Computed values

According to r2SCAN+rVV10, Mo(CO)6 adsorbed on Si(100)-(2×1), with one F on each dimer atom (coverage 0.85 per nm², intact) has a minimum non-bonding separation of adsorbate O from surface Si of 3.00 angstrom, a largest change in d(Mo–C) from the free to the adsorbed molecule of -0.053 angstrom and a largest change in d(C–O) from the free to the adsorbed molecule of 0.012 angstrom.
At the r2SCAN+rVV10 level, O3 adsorbed on α-quartz SiO2(10-10) with 7.6 vicinal silanols per nm² (coverage 0.76 per nm², intact) shows a minimum non-bonding separation of adsorbate O from surface Si of 3.18 angstrom and a largest O-O bond length change upon adsorption of 0.006 angstrom.